Ba2AgAuAs2 (P-6m2) by DFT-PBEsol -> density of states within about 0.2 eV of the Fermi level 0.059 states/eV per atom, shear modulus (Hill average) 33.66 GPa, Young's modulus (Hill average) 84.19 GPa, elastic constant C11 124.5 GPa, elastic constant C12 44.22 GPa, elastic constant C13 30.02 GPa
Ag2Rh5 (I4/mmm), uniaxially strained by +2% along [001] by AM05 -> density of states within about 0.2 eV of the Fermi level 1.183 states/eV per atom
Mg3AlB8 (P6/mmm) by DFT-r2SCAN -> energy of formation -0.18 eV per atom
Y3AgO6 (P2/m), lattice fixed to that of La3AgO6 by DFT-PBEsol (remark: without LO-TO splitting) -> top optical phonon 553 cm⁻¹